{"compound": "Mn1 Se2 Te2 Zn3", "space_group": "Cmm2", "system": "in the unit cell of MnNi3Te2Se2", "method": "LDA", "largest atomic spin magnetic moment [μB]": 4.130}
{"compound": "TiMn2Pt intermetallic", "space_group": "P4/mmm", "system": "AFM ↑↓↑↓", "method": "r2SCAN", "largest atomic spin magnetic moment [μB]": 3.274}
{"compound": "titanium vanadium fluoride (TiVF6)", "space_group": "I4/mmm", "method": "PBEsol+U", "largest atomic spin magnetic moment [μB]": 2.075}
{"compound": "Co4 N12 O1 P6", "space_group": "I-43m", "method": "PBEsol", "remark": "not the ground state", "largest atomic spin magnetic moment [μB]": 2.466}
{"compound": "rubidium sodium iron bromide (Rb2NaFeBr6)", "space_group": "Immm", "system": "magnetic ordering: UUD", "method": "PBEsol", "largest atomic spin magnetic moment [μB]": 3.760, "ΔE vs. the FM-start solution [meV per Fe atom]": -20.59}
{"compound": "calcium nickel nitride (Ca2NiN2)", "space_group": "I4/mmm", "system": "+3.6% [001]/[110] shear strain", "method": "mBJ", "largest atomic spin magnetic moment [μB]": 1.214}
{"compound": "infinite-layer LaNiO2", "method": "mBEEF", "remark": "doubtful", "largest atomic spin magnetic moment [μB]": 0.989}
{"compound": "Ir1 O6 Rb1 Sb1", "space_group": "P312", "method": "r2SCAN", "largest atomic spin magnetic moment [μB]": 1.519}
{"compound": "Br6 Ge1 Mn2", "space_group": "P-31m", "system": "P-31m ordered phase, 67% dissimilar pairs", "method": "HLE16", "largest atomic spin magnetic moment [μB]": 4.637}
{"compound": "Li1 Mn1 O1 Sb1", "space_group": "Pmma", "method": "HSE06", "largest atomic spin magnetic moment [μB]": 3.567}
{"compound": "Br1 Cl5 K2 V1", "space_group": "I4mm", "system": "in the unit cell of Tl2VCl5Br", "method": "HSE06", "largest atomic spin magnetic moment [μB]": 1.184}
{"compound": "S1 Si1 U1", "space_group": "P4/nmm", "system": "+1.6% (001) biaxial strain", "method": "HISS", "largest atomic spin magnetic moment [μB]": 1.855}